{"compound": "cubic Ge (110) on top of orthorhombic Ca2SnO4 (101)", "method": "r2SCAN+rVV10", "work of separation (WoS) [J/m2]": 1.12, "minimum interfacial distance [Å]": 1.83, "interface dipole Δ [eV]": 1.76}
{"compound": "cubic GaAs (110) on top of rhombohedral BaTiO3 (11-20), coincidence cell 2", "method": "r2SCAN+rVV10", "work of separation (WoS) [J/m2]": 0.612, "minimum interfacial distance [Å]": 1.80, "interface dipole Δ [eV]": 0.488}
{"compound": "bcc V (100) on top of rock-salt MgO (100)", "method": "r2SCAN+rVV10", "remark": "this method failed a lab check: work of separation", "work of separation (WoS) [J/m2]": 2.51}
{"compound": "hexagonal WS2 (0001) on top of tetragonal GeO2 (110)", "method": "r2SCAN+rVV10", "work of separation (WoS) [J/m2]": 0.360, "minimum interfacial distance [Å]": 3.02, "interface dipole Δ [eV]": -0.209}
{"compound": "rhombohedral PdCoO2 (01-12) on top of cubic ZnFe2O4 (110)", "method": "r2SCAN+rVV10", "remark": "this method failed a lab check: work of separation", "work of separation (WoS) [J/m2]": 1.40}
{"compound": "fluorite CaF2 (111) on top of trigonal La2O3 (0001), coincidence cell 3", "method": "r2SCAN+rVV10", "work of separation (WoS) [J/m2]": 0.554, "minimum interfacial distance [Å]": 2.33, "interface dipole Δ [eV]": -0.249}
{"compound": "columbite MgNb2O6 (110) on top of columbite CaNb2O6 (010), coincidence cell 2", "method": "r2SCAN+rVV10", "work of separation (WoS) [J/m2]": 1.41, "minimum interfacial distance [Å]": 2.07, "interface dipole Δ [eV]": -0.0809}
{"compound": "Fm-3m CaSe(100) on P-3m1 Ba3MgNb2O9(01-11)", "method": "r2SCAN+rVV10", "work of separation (WoS) [J/m2]": 1.43, "minimum interfacial distance [Å]": 2.60, "interface dipole Δ [eV]": 0.678}
{"compound": "cubic MgS (100) on top of pyroxene-type BiGaO3 (100), coincidence cell 2", "method": "r2SCAN+rVV10", "work of separation (WoS) [J/m2]": 0.851, "minimum interfacial distance [Å]": 2.06, "interface dipole Δ [eV]": 1.01}
{"compound": "monoclinic V2O5 (001) on top of hexagonal InN (0001)A", "method": "r2SCAN+rVV10", "work of separation (WoS) [J/m2]": 1.46, "minimum interfacial distance [Å]": 1.39}
{"compound": "cubic CdSe (110) on top of cubic GaSb (110)", "method": "r2SCAN+rVV10", "work of separation (WoS) [J/m2]": 1.11, "minimum interfacial distance [Å]": 2.49, "interface dipole Δ [eV]": 0.188}
{"compound": "cubic LaN (100) on top of cubic SrZrO3 (100)", "method": "r2SCAN+rVV10", "work of separation (WoS) [J/m2]": 1.29, "minimum interfacial distance [Å]": 2.27, "interface dipole Δ [eV]": -1.02}
{"compound": "bilayer NbNi2Te3", "method": "r2SCAN+rVV10", "remark": "this method failed a lab check: work of separation", "reversible work of separation per unit interface area [J/m2]": 0.356}
{"compound": "cubic CaS (100) on top of tetragonal Ga2AsP (100) [zincblende (110)], coincidence cell 2", "method": "r2SCAN+rVV10", "work of separation (WoS) [J/m2]": 0.360, "minimum interfacial distance [Å]": 2.49, "interface dipole Δ [eV]": -1.15}
{"compound": "zinc-blende BeTe (110) on top of cubic Mg3NF3 (100)", "method": "r2SCAN+rVV10", "work of separation (WoS) [J/m2]": 0.504, "minimum interfacial distance [Å]": 1.59, "interface dipole Δ [eV]": 1.56}
{"compound": "fcc Au (100) on top of orthorhombic SrSnO3 (010)", "method": "r2SCAN+rVV10", "remark": "this method failed a lab check: work of separation", "work of separation (WoS) [J/m2]": 1.19}
{"compound": "Fm-3m CsF(100) on R-3m LiRhO2(10-14)", "method": "r2SCAN+rVV10", "work of separation (WoS) [J/m2]": 0.779, "minimum interfacial distance [Å]": 2.06, "interface dipole Δ [eV]": -2.25}
{"compound": "TiN (001) in contact with corundum-type In2O3 (0001)", "method": "r2SCAN+rVV10", "remark": "this method failed a lab check: a work of adhesion's change between two substrates", "interfacial cleavage energy [J/m2]": 1.31, "interfacial work of adhesion (bounded above by 2γ of the metal) [J/m2]": 1.31, "wetting angle θ [degrees]": 105}
{"compound": "Fm-3m SrSe(100) on F-43m SiC(110), fit 2", "method": "r2SCAN+rVV10", "work of separation (WoS) [J/m2]": 1.33, "minimum interfacial distance [Å]": 2.57, "interface dipole Δ [eV]": -2.17}
{"compound": "orthorhombic BaMgF4 (010) on top of cubic Ca3BiN (110)", "method": "r2SCAN+rVV10", "work of separation (WoS) [J/m2]": 0.875, "minimum interfacial distance [Å]": 2.28, "interface dipole Δ [eV]": 1.03}
{"compound": "V (110) in contact with Al-ended LiAlO2 (101)", "method": "r2SCAN+rVV10", "remark": "this method failed a lab check: a work of adhesion's change between two substrates", "interfacial cleavage energy [J/m2]": 2.33, "interfacial work of adhesion (bounded above by 2γ of the metal) [J/m2]": 2.33, "wetting angle θ [degrees]": 102}
{"compound": "orthorhombic CaSO4 (010) on top of orthorhombic InI (010)", "method": "r2SCAN+rVV10", "work of separation (WoS) [J/m2]": 0.215, "minimum interfacial distance [Å]": 2.94, "interface dipole Δ [eV]": -0.0549}
{"compound": "Fm-3m YP(100) on Fm-3m ScS(100)", "method": "r2SCAN+rVV10", "work of separation (WoS) [J/m2]": 0.810, "minimum interfacial distance [Å]": 2.89, "Φ(film) − Φ(substrate) [eV]": 1.38}
{"compound": "α2-Ti3Al (10-10) on top of cubic HfN (100)", "method": "r2SCAN+rVV10", "work of separation (WoS) [J/m2]": 3.18, "minimum interfacial distance [Å]": 2.18, "Φ(film) − Φ(substrate) [eV]": 1.52}